K2AgVS4 in Fddd was studied in an optimally tuned hybrid (PBE-based), where its tuned share of exact exchange at short range equals 30.8 % and its spread of the Wannier function that it's tuned on equals 7.91 Å². K2AgNbS4 in Fddd was studied in an optimally tuned hybrid (PBE-based), where its tuned share of exact exchange at short range equals 26.8 % and its spread of the Wannier function that it's tuned on equals 2.23 Å². AgTaP2O6(P2O7) in P2_12_12_1 was studied in an optimally tuned hybrid (PBE-based), where its tuned share of exact exchange at short range equals 47.8 % and its spread of the Wannier function that it's tuned on equals 2.16 Å². Within an optimally tuned hybrid (PBE-based), MgIn2SnO6 in R3 is found to have a tuned share of exact exchange at short range of 24.5 % and a spread of the Wannier function that it's tuned on of 1.22 Å². Lu6In5BO18 in Cm was studied in an optimally tuned hybrid (PBE-based), where its tuned share of exact exchange at short range equals 28.3 % and its spread of the Wannier function that it's tuned on equals 1.17 Å². Within an optimally tuned hybrid (PBE-based), SrAgP in P6_3/mmc is found to have a tuned share of exact exchange at short range of 19.3 % and a spread of the Wannier function that it's tuned on of 3.68 Å². Within an optimally tuned hybrid (PBE-based), CuNbO3 in C2 is found to have a tuned share of exact exchange at short range of 32.0 % and a spread of the Wannier function that it's tuned on of 0.87 Å². Within an optimally tuned hybrid (PBE-based), Bi2(SeO3)2(SeO4) in C2/c is found to have a tuned share of exact exchange at short range of 24.6 % and a spread of the Wannier function that it's tuned on of 0.91 Å².